Crystal & Space group & Case & Theory & Remark & Result \\
\hline
Ti3TaIn2 & No. 164 & - & HSE06 & - & density of states within about 0.2 eV of the Fermi level 0.533 states/eV per atom \\
YTaAl & No. 129 & - & r2SCAN & - & density of states within about 0.2 eV of the Fermi level 0.623 states/eV per atom \\
Zr6C3O2 & No. 12 & (110) slab, slab thickness = 4.7 Å & BEEF-vdW & - & density of states within about 0.2 eV of the Fermi level 0.722 states/eV per atom \\
WV2O6 & No. 136 & (001) slab, slab thickness = 17.2 Å & BEEF-vdW & - & density of states within about 0.2 eV of the Fermi level 0.553 states/eV per atom; largest spin moment on one atom 1.596 μB \\
La3IrSn3Ge2 & No. 189 & (10-10) slab, slab thickness = 19.8 Å & mBEEF & doubtful: the cells may differ in a second way, such as a distortion that only some of them made, so their differences needn't come from the stated change & density of states within about 0.2 eV of the Fermi level 0.431 states/eV per atom \\
Ca2Ag3In2 & No. 12 & (001) slab, slab thickness = 19.6 Å & SCAN+rVV10 & - & density of states within about 0.2 eV of the Fermi level 0.512 states/eV per atom \\
LaRhPdIn2 & No. 129 & (100) slab, slab thickness = 9.1 Å & vdW-DF3-opt1 & - & density of states within about 0.2 eV of the Fermi level 0.623 states/eV per atom \\
Sc5RuAl4 & No. 123 & (110) slab, slab thickness = 9.3 Å & PBEsol & - & density of states within about 0.2 eV of the Fermi level 0.640 states/eV per atom \\
Pt5In & No. 65 & - & HSE06 & - & density of states within about 0.2 eV of the Fermi level 0.699 states/eV per atom \\
ZrTaC2 & No. 129 & (100) slab, slab thickness = 9.6 Å & HISS & doubtful & density of states within about 0.2 eV of the Fermi level 0.315 states/eV per atom \\
SrNiSi2 & - & film with its surfaces parallel to the (11-20) planes, ca. 10 Å thick, in the ordered crystal's own setting, outermost Ni sites occupied by Pt & PBEsol & doubtful & density of states within about 0.2 eV of the Fermi level 0.423 states/eV per atom \\
Cu5Sn & Cmmm & (100) surface, 5.7 Å film & r2SCAN+SOC & - & density of states within about 0.2 eV of the Fermi level 0.348 states/eV per atom \\